DFT results

r²SCAN run on Zn2SiO4 [Fd-3m], (100) surface finished: γ_surf = 1.0 J m⁻²
r²SCAN run on Fe₇As₁₇(110) [No. 12] finished: γ_surf = 0.9 J m⁻²
r²SCAN run on HgCoF₆(100) [No. 225] finished: γ_surf = 0.2 J m⁻²
r²SCAN+rVV10 run on Tl₃In₂O₅(OH)₅(010) [No. 31] finished: γ_surf = 0.9 J m⁻²
r²SCAN run on Ni₃Pt₄(001) [No. 139] finished: γ_surf = 1.8 J m⁻²
r²SCAN run on Cu₃Zn₂Ga₃S₈(111) [No. 81] (remark: may be polar) finished: γ_surf = 0.8 J m⁻²
r²SCAN+rVV10 run on FrMoO₃F(100) [No. 100] finished: γ_surf = 0.5 J m⁻²
r²SCAN run on hexagonal tantalum diboride(11-22) finished: γ_surf = 1.7 J m⁻²